Formula  Case  Functional  Remark  Quadrupole coupling C_Q of ¹⁷O [MHz]  Field-gradient asymmetry η
am-InGaZnO4  O atom (bonded to 1 In, 1 Ga and 2 Zn; 3.91 Å from the defect) at interstitial H (charge -1; as a hydroxyl; nearest metals Ga at 2.4 Å, Ga at 2.5 Å, Zn at 2.8 Å, Ga at 2.9 Å and Ga at 3.1 Å)  r2SCAN  such values missed their lab check; a learned potential made the glass; metals trap two of the electrons, and in HSE06 such forms are almost never as stable as charge +1  3.72  0.39